1T-titanium(IV) sulfide, +2% uniaxial strain along [11-20], other dimensions held / AM05 / D(E) averaged from about 0.2 eV below to about 0.2 eV above E$_F$ 0.149 states/eV per atom